Computed values

According to r2SCAN ΔSCF, an O atom (neighbours Ga at 1.88 Å (which has 4 O), In at 2.27 Å (5 O), In at 2.28 Å (6 O), In at 2.30 Å (6 O)) in amorphous oxide of In and Ga in the atomic ratio 2:1 (defect-free, quenched sample 5) (remark: not checked against measurements; a learned potential made the glass) has a ΔBE(O 1s) relative to the O mean in the defect-free film of 0.48 eV.
At the HSE06 ΔSCF on r2SCAN geometries level, an O atom (of a hydroxyl; neighbours In at 2.25 Å (which has 6 O), In at 2.25 Å (6 O), In at 2.63 Å (6 O); H at 0.972 Å; 0.97 Å from the defect) at interstitial H (charge +1; as a hydroxyl; nearest metals Ga at 2.5 Å, In at 2.5 Å, In at 2.6 Å, In at 2.6 Å and In at 3.1 Å) in amorphous In-Ga oxide (In:Ga = 3:1) (remark: a learned potential made the glass; without the cell's charged background, about 0.2 eV higher per unit of positive charge) shows a ΔBE(O 1s) relative to the O mean in the defect-free film of 1.53 eV.
According to r2SCAN ΔSCF on r2SCAN+rVV10 geometries, an O atom (bonded to O, and to Co of the surface; one of 2 alike) of intact adsorbed O3 on bare Co(0001) (coverage 1.19 per nm²) (remark: not checked against measurements; at best metastable, as a reacted form is lower) has an O 1s XPS BE shift (ref. O bonded to O in O3 gas, adsorbate-free surface WF added) of -6.13 eV, an initial-state contribution to the O 1s core-level shift relative to O bonded to O in gas-phase O3 (work function of the adsorbate-free surface added) of -1.28 eV and an O 1s binding-energy shift due to final-state effects (relative to O bonded to O in O3 gas, with the adsorbate-free surface's work function added) of -4.85 eV.
At the r2SCAN ΔSCF level, an O atom (neighbours Ga at 1.83 Å (which has 4 O), Zn at 1.88 Å (3 O), Zn at 1.95 Å (4 O)) in amorphous oxide of Ga and Zn in the atomic ratio 1:1 (defect-free, quenched sample 3) (remark: not checked against measurements; a learned potential made the glass) shows a ΔBE(O 1s) relative to the O mean in the defect-free film of -0.11 eV.
At the HSE06 ΔSCF on r2SCAN+rVV10 geometries level, a surface O atom (bonded to H and 3 La; 0.5 Å above the adsorbate-free surface's top heavy atom) beside reacted H2S (split into SH (on La) and H (on O)) on bare hexagonal La2O3(0001) (coverage 0.83 per nm²) (remark: its lab check passed, but had no case like this; the substrate's O line converged slowly; other products may be lower; a little less sure, as it converged slowly) shows an O 1s relative binding energy (substrate line set to zero) of 2.98 eV.
At the r2SCAN ΔSCF on HSE06 geometries level, an O atom (bonded to 1 H at 0.97 Å and 2 Al at 1.81 to 2.01 Å; bonded to the added H; 2.9 Å into the amorphous Al2O3 from the interface at the Ga face (0001) of GaN) at interstitial H (charge +1; 2.6 Å into the amorphous Al2O3 from the interface at the Ga face (0001) of GaN) in a stack of Al2O3 on (0001) GaN (remark: atoms' shifts narrowly missed their lab check; one small model of the interface; the glass has partly ordered) shows a ΔEB(O 1s) referenced to the average line position inside the a-Al2O3 layer without the defect of 1.93 eV.
According to r2SCAN ΔSCF, an O atom (neighbours Zn at 1.90 Å (which has 4 O), Zn at 1.94 Å (5 O), In at 2.23 Å (5 O); 2.6 Å from the defect) at interstitial H (charge -1; as H on metal; nearest metals Zn at 1.6 Å, In at 2.0 Å, Zn at 2.7 Å, Zn at 2.8 Å and Zn at 3.1 Å) in In-Ga-Zn oxide (amorphous, 4:2:3 metal atomic ratio) (remark: not checked against measurements; a learned potential made the glass; usually not the lowest form at this charge; includes a lasting rearrangement of the glass; without the cell's charged background, about 0.2 eV higher per unit of positive charge) has a ΔBE(O 1s) relative to the O mean in the defect-free film of -1.13 eV.
According to HSE06 ΔSCF on r2SCAN+rVV10 geometries, an O atom (bonded to C and Al, and to Si of the surface) of intact adsorbed AlMe2(OiPr) on bare α-quartz SiO2(0001), closed by siloxane bridges (coverage 0.70 per nm²) (remark: not checked against measurements) has an O 1s core-electron binding energy shift (ΔCEBE) from O bonded to both C and Al in an isolated (CH3)2AlOCH(CH3)2 molecule of 1.20 eV.
According to r2SCAN ΔSCF, Au at the Ti position in rutile titanium dioxide (charge +1, atom: O with 2 Ti at 1.98 to 2.00 Å and 1 Au at 1.99 Å, 2.0 Å from the defect) (remark: such values missed their lab check) has a change in oxygen 1s binding energy from its perfect-crystal value of 0.39 eV, an initial-state O 1s binding-energy shift with respect to the pristine crystal of 0.62 eV and a ΔEB(O 1s) due to final-state effects (vs. the pristine host) of -0.23 eV.
At the HSE06 ΔSCF on r2SCAN geometries level, an O atom (neighbours In at 2.07 Å (which has 6 O), In at 2.17 Å (6 O), In at 2.18 Å (5 O), In at 2.30 Å (5 O); 3.93 Å from the defect) at an O vacancy holding one H (charge -1; as H on metal; the missing O was bonded to 4 In; nearest metals In at 2.0 Å, In at 2.2 Å, In at 2.3 Å, In at 2.6 Å and Zn at 3.5 Å) in amorphous In-Zn oxide (In:Zn = 2:1) (remark: not checked against measurements; a learned potential made the glass; it may ionize in a larger cell; metals trap two of the electrons, and in HSE06 such forms are almost never as stable as charge +1; without the cell's charged background, about 0.2 eV higher per unit of positive charge) shows a ΔBE(O 1s) relative to the O mean in the defect-free film of -0.03 eV.
According to HSE06 ΔSCF on r2SCAN geometries, an O atom (neighbours Ga at 1.85 Å (which has 4 O), Ga at 1.88 Å (4 O), Ga at 1.89 Å (4 O); 2.5 Å from the defect) at an O vacancy holding one H (charge +1; as H on metal; the missing O was bonded to 3 Ga; nearest metals Ga at 1.8 Å, Ga at 2.0 Å, Ga at 2.5 Å, Ga at 3.4 Å and In at 3.6 Å) in In-Ga-Zn oxide (amorphous, 1:4:1 metal atomic ratio) (remark: not checked against measurements; a learned potential made the glass; without the cell's charged background, about 0.2 eV higher per unit of positive charge) has a ΔBE(O 1s) relative to the O mean in the defect-free film of 1.08 eV.
According to r2SCAN ΔSCF, an O atom (bonded to 1 Al at 1.83 Å and 2 Hf at 2.02 to 2.19 Å; bonded to the added Al; 1.9 Å into the monoclinic HfO2(010) from the electrode's outer plane) at Al on Ti's site (in the electrode's outer plane) in a stack of metal-insulator-metal stack of monoclinic (010) HfO2 with (001) TiN electrodes and an additional oxygen dose of 7.5 × 10¹⁴ atoms/cm² (remark: atoms' shifts narrowly missed their lab check; one small model of the interface) has a ΔEB(O 1s) relative to the same atom in the defect-free system of 0.13 eV.
According to HSE06 ΔSCF on r2SCAN+rVV10 geometries, an O atom (bonded to Mo, and to Zn of the surface) of intact adsorbed MoO2Cl2 on bare (10-10) facet of hexagonal wurtzite ZnO (coverage 0.75 per nm²) (remark: not checked against measurements; partly dissociated, with a bond stretched by over 18%; at best metastable, as a reacted form is lower; less sure, as electrons probably drifted into a level that the hole pulls down) has an O 1s binding energy minus that of O bonded to Mo in gaseous MoO2Cl2 of -1.96 eV.
At the HSE06 ΔSCF on r2SCAN geometries level, an O atom (neighbours In at 2.05 Å (which has 6 O), In at 2.19 Å (5 O), In at 2.21 Å (6 O); 3.93 Å from the defect) at an O vacancy holding one H (charge -1; as H on metal; the missing O was bonded to 1 In and 2 Ga; nearest metals Ga at 1.7 Å, Ga at 1.9 Å, In at 2.2 Å, In at 3.2 Å and Ga at 3.5 Å) in amorphous oxide of In and Ga in the atomic ratio 1:2 (remark: not checked against measurements; a learned potential made the glass; the structure isn't a minimum in HSE06; metals trap two of the electrons, and in HSE06 such forms are almost never as stable as charge +1; without the cell's charged background, about 0.2 eV higher per unit of positive charge) shows a ΔBE(O 1s) relative to the O mean in the defect-free film of -1.13 eV.
According to PBEsol ΔSCF on HSE06 geometries, an O atom (bonded to 1 Si at 1.69 Å and 2 Hf at 2.13 to 2.19 Å; 5.4 Å from the defect's centre; 3.1 Å into the amorphous HfSiO4 from the interface) at an O vacancy (charge 0; 2.8 Å into the amorphous HfSiO4 from the interface) in a stack of HfSiO4 on Si(001) (remark: atoms' shifts narrowly missed their lab check; one small model of the interface; includes a wider rearrangement of the stack; atoms move off their sites) has a ΔEB(O 1s) relative to the same atom in the defect-free system of 1.05 eV, an initial-state contribution to the O 1s core-level shift relative to the same atom without the defect of 1.24 eV and a final-state (screening) contribution to the O 1s binding energy shift relative to the same atom in the defect-free structure of -0.19 eV.
At the PBEsol ΔSCF on HSE06 geometries level, an O atom (bonded to 1 Ga at 1.91 Å, 1 Zn at 1.94 Å and 1 In at 2.24 Å; 3.0 Å from the defect's centre; 2.6 Å into the amorphous In3GaZn2O8 from the interface) at an O vacancy with added N (charge +1; 0.1 Å into the amorphous In3GaZn2O8 from the interface) in a stack of a-Al2O3-coated a-In3GaZn2O8 (remark: atoms' shifts narrowly missed their lab check; one small model of the interface) shows a ΔEB(O 1s) referenced to the average line position inside the a-In3GaZn2O8 layer without the defect of 0.25 eV, an initial-state contribution to the O 1s core-level shift relative to the mean line position inside defect-free amorphous In3GaZn2O8 of 0.27 eV and a core-hole screening part of the oxygen 1s XPS peak shift from the mean position inside the defect-free amorphous In3GaZn2O8 layer of -0.02 eV.
According to HSE06 ΔSCF on r2SCAN geometries, the O atom (of those within 4 Å) whose 1s level changes most at an O vacancy (charge 0) in amorphous oxide of Ga and Zn in the atomic ratio 1:2 (remark: not checked against measurements; a learned potential made the glass; some sites include a lasting rearrangement of the glass) has an O 1s core-level shift (CLS) from the mean O 1s binding energy of the defect-free film, averaged over the 5 sites with 1 Ga and 3 Zn nearest neighbours of -0.24 eV and a mean O 1s core-level binding-energy shift over the 8 sites bonded to 4 Zn (relative to the O mean in the defect-free film) of -0.54 eV.
At the r2SCAN ΔSCF on HSE06 geometries level, an O atom (bonded to 3 Hf at 2.15 to 2.60 Å and 1 In at 2.18 Å; 2.3 Å from the defect's centre; 0.4 Å into the amorphous HfO2 from the interface) at an O vacancy (charge +2; at the interface) in a stack of a-HfO2-coated a-In2O3 (remark: atoms' shifts narrowly missed their lab check; one small model of the interface; includes a wider rearrangement of the stack; includes this model's interface dipole) shows a ΔEB(O 1s) referenced to the average line position inside the a-In2O3 layer without the defect of 0.37 eV.
At the HSE06 ΔSCF on r2SCAN geometries level, the O atom (of those within 4 Å) whose 1s level changes most at an O vacancy holding one H (charge -1; with two electrons trapped on metals) in amorphous InGaZnO4 (remark: not checked against measurements; a learned potential made the glass; without the cell's charged background, about 0.2 eV higher per unit of positive charge; most sites may ionize in a larger cell; some sites aren't minima in HSE06; some sites include a lasting rearrangement of the glass; most sites are probably less stable than at charge +1) shows a mean shift in O 1s core-electron binding energy (ΔCEBE) across the 7 sites whose first coordination shell is 2 In, 1 Ga and 1 Zn, measured from the O average in the defect-free film of 0.18 eV, an O 1s core-level shift (CLS) from the mean O 1s binding energy of the defect-free film, averaged over the 4 sites with 2 In and 2 Zn nearest neighbours of -0.52 eV, a mean shift in O 1s core-electron binding energy (ΔCEBE) across the 7 sites whose first coordination shell is 1 In, 1 Ga and 1 Zn, measured from the O average in the defect-free film of -0.40 eV, a mean shift in O 1s core-electron binding energy (ΔCEBE) across the 5 sites whose first coordination shell is 1 In, 1 Ga and 2 Zn, measured from the O average in the defect-free film of 0.04 eV and an O 1s core-level shift (CLS) from the mean O 1s binding energy of the defect-free film, averaged over the 6 sites with 1 In and 3 Zn nearest neighbours of -0.87 eV.
At the LAK ΔSCF on r2SCAN geometries level, an O atom (of a hydroxyl; neighbours Ga at 1.90 Å (which has 4 O), In at 2.25 Å (6 O); H at 0.979 Å; 0.98 Å from the defect) at interstitial H (charge -1; as a hydroxyl; nearest metals Ga at 2.5 Å, In at 2.6 Å, In at 2.6 Å, Ga at 2.6 Å and In at 3.1 Å) in In-Ga-Zn oxide (amorphous, 3:1:1 metal atomic ratio) (remark: a learned potential made the glass; metals trap two of the electrons, and in HSE06 such forms are almost never as stable as charge +1; without the cell's charged background, about 0.2 eV higher per unit of positive charge) shows a ΔBE(O 1s) relative to the O mean in the defect-free film of 2.41 eV.
At the LAK ΔSCF on r2SCAN geometries level, an O atom (neighbours Zn at 1.98 Å (which has 4 O), Ga at 2.00 Å (5 O), Zn at 2.05 Å (4 O), In at 2.28 Å (6 O)) in amorphous In-Ga-Zn oxide (In:Ga:Zn = 2:1:3) (defect-free, quenched sample 6) (remark: not checked against measurements; a learned potential made the glass) shows a ΔBE(O 1s) relative to the O mean in the defect-free film of 0.41 eV.
At the LAK ΔSCF on r2SCAN geometries level, an O atom (of a hydroxyl; neighbours Zn at 2.04 Å (which has 4 O), Zn at 2.16 Å (6 O), Zn at 2.19 Å (4 O); H at 0.964 Å; 0.96 Å from the defect) at interstitial H (charge -1; as a hydroxyl; nearest metals Zn at 2.5 Å, Zn at 2.7 Å, Zn at 2.8 Å, Zn at 2.8 Å and Ga at 3.0 Å) in amorphous In-Ga-Zn oxide (In:Ga:Zn = 1:1:4) (remark: a learned potential made the glass; metals trap two of the electrons, and in HSE06 such forms are almost never as stable as charge +1; without the cell's charged background, about 0.2 eV higher per unit of positive charge) shows a ΔBE(O 1s) relative to the O mean in the defect-free film of 0.95 eV.
At the LAK ΔSCF on r2SCAN geometries level, an O atom (of a hydroxyl; neighbours Ga at 1.88 Å (which has 4 O), Ga at 1.88 Å (4 O); H at 1.015 Å; 1.01 Å from the defect) at interstitial H (charge +1; as a hydroxyl; nearest metals Ga at 2.4 Å, Ga at 2.6 Å, Zn at 2.6 Å, Ga at 2.6 Å and Zn at 3.2 Å) in amorphous oxide of Ga and Zn in the atomic ratio 2:1 (remark: a learned potential made the glass; without the cell's charged background, about 0.2 eV higher per unit of positive charge) shows a ΔBE(O 1s) relative to the O mean in the defect-free film of 1.59 eV.
According to PBEsol ΔSCF on r2SCAN+rVV10 geometries, an O atom (bonded to 2 Si of the surface; O-surface Si 1.63 to 1.71 Å) of reacted RuO4 (split into ORu (on Si) and 3 × O (on Si)) on dimerized Si(100) (2×1) fully covered by NH2/H pairs, one per dimer, with the NH2 groups in line along one side of the row (coverage 0.85 per nm²) (remark: not checked against measurements; other products may be lower) has an O 1s binding energy minus that of O bonded to Ru in gaseous RuO4 of -4.37 eV.